Computed values

HSE06 predicts that monoclinic BaAsH (space group P21/m, No. 11) has a mass density of 4.476 g/cm3, an average distance from each atom to its closest neighbor of 1.993 angstrom, a unit-cell parameter a of 4.630 angstrom, a lattice parameter b of 5.035 angstrom, a c-axis length of 6.837 angstrom and a conventional unit-cell parameter β of 96.87 °.
HSE06 gives trigonal Si6GeC5 (space group P31m, No. 157) a mass density of 3.563 g/cm3, an average distance from each atom to its closest neighbor of 1.934 angstrom, a unit-cell parameter a of 5.547 angstrom, a c-axis length of 5.267 angstrom, a C–neighbour distance averaged over the 4 closest atoms of 1.920 angstrom and a Ge–neighbour distance averaged over the 4 closest atoms of 2.254 angstrom.
r²SCAN gives trigonal ordered Ba0.5Sr0.5AgSb (space group P-3m1, No. 164) a mass density of 6.279 g/cm3, an average distance from each atom to its closest neighbor of 3.040 angstrom, a unit-cell parameter a of 4.821 angstrom, a c-axis length of 8.990 angstrom and a mean Sb-site bond distance (CN = 3) of 2.785 angstrom.
PBEsol predicts that orthorhombic Ti3Mo (space group Cmcm, No. 63) has a mass density of 6.251 g/cm3, an average distance from each atom to its closest neighbor of 2.666 angstrom, a unit-cell parameter a of 6.517 angstrom, a lattice parameter b of 8.996 angstrom, a c-axis length of 4.342 angstrom and a mean Mo-site bond distance (CN = 10) of 2.795 angstrom.
r²SCAN gives orthorhombic ordered K0.5Na0.5AuTe (space group Amm2, No. 38) a mass density of 5.925 g/cm3, an average distance from each atom to its closest neighbor of 2.811 angstrom, a unit-cell parameter a of 7.106 angstrom, a lattice parameter b of 6.605 angstrom, a c-axis length of 8.494 angstrom and a mean Te-site bond distance (CN = 2) of 2.601 angstrom.
PBEsol predicts that monoclinic SrPbHf2S2O4 (space group Cm, No. 8) has a mass density of 7.671 g/cm3, an average distance from each atom to its closest neighbor of 2.269 angstrom, a unit-cell parameter a of 8.195 angstrom, a lattice parameter b of 8.106 angstrom, a c-axis length of 6.389 angstrom and a conventional unit-cell parameter β of 127.3 °.
r²SCAN predicts that trigonal GaB2NP2 (space group P3m1, No. 156) has a mass density of 3.933 g/cm3, an average distance from each atom to its closest neighbor of 1.835 angstrom, a unit-cell parameter a of 3.205 angstrom, a c-axis length of 7.940 angstrom and an avg. 1NN shell distance (P site) of 1.970 angstrom.
r²SCAN predicts that hexagonal LaTlSe2 (space group P63/mmc, No. 194) has a mass density of 6.418 g/cm3, an average distance from each atom to its closest neighbor of 3.112 angstrom, a unit-cell parameter a of 4.401 angstrom, a c-axis length of 15.46 angstrom and a mean La-site bond distance (CN = 6) of 3.022 angstrom.
PBEsol predicts that PbNb2O6 (space group C2/m) has a mass density of 6.141 g/cm3, an average distance from each atom to its closest neighbor of 1.941 angstrom, a unit-cell parameter a of 9.993 angstrom, a lattice parameter b of 3.848 angstrom, a c-axis length of 7.541 angstrom and a conventional unit-cell parameter β of 114.2 °. In experiments on PbNb2O6 (phase not stated), the density is 6.6 g/cm³ (298 K).
r²SCAN gives tetragonal NbPt2Zn3 (space group P4/mmm, No. 123) a mass density of 12.75 g/cm3, an average distance from each atom to its closest neighbor of 2.669 angstrom, a unit-cell parameter a of 2.888 angstrom, a c-axis length of 10.61 angstrom and a mean Pt-site bond distance (CN = 8) of 2.644 angstrom.
r²SCAN predicts that trigonal NbWMoO9 (space group P3m1, No. 156) has a mass density of 4.964 g/cm3, an average distance from each atom to its closest neighbor of 1.813 angstrom, a unit-cell parameter a of 5.450 angstrom and a c-axis length of 6.719 angstrom.
r²SCAN gives triclinic In2LuAlSe5S (space group P1, No. 1) a mass density of 5.905 g/cm3, an average distance from each atom to its closest neighbor of 2.561 angstrom, a unit-cell parameter a of 6.735 angstrom, a lattice parameter b of 6.771 angstrom, a c-axis length of 7.208 angstrom and a S–neighbour distance averaged over the 4 closest atoms of 2.638 angstrom.